c-silicon, Be_Si, charge -1, spin 1/2, about C3v symmetry, nucleus: Si with 4 Si at 2.36 Å, 7.6 Å from the atom with the most spin, mean of 3 alike by HSE06 (remark: probably depends on the cell's size) -> net spin on the atom (in its Voronoi cell) 0.010 electrons, net p spin on the atom (in its PAW sphere) 0.004 electrons